First-principles data

r2SCAN+rVV10 predicts that the band of the wag of SiH2 bonded to Ge and Si (mixed with the twist of SiH2 bonded to Ge and Si; one mode per cell) at the reacting site after the step Si2H6(g) → Si2H5* + H* (at the two atoms of one dimer (bare Si and bare Ge)) on (2×1) reconstruction of clean Si(001) (2.4 nm² cell) (remark: the product may have lower forms) has a share of the assigned vibration in the band of 55 %.
r2SCAN+rVV10 gives the band of the bend of SiH bonded to two Cl and O (mixed with the skeletal bend at SiH bonded to two Cl and O; the higher in wavenumber of 2 such; one mode per cell) at the reacting site before the step O-SiHCl2* + H2O → O-SiHCl(OH)* + HCl (earlier: SiHCl3 binds at O-H and loses Cl as HCl) on amorphous SiO2 with 4.1 OH per nm² (1.5 nm² cell) (remark: one small patch, and a learned potential made the glass) a share of the assigned vibration in the band of 61 %.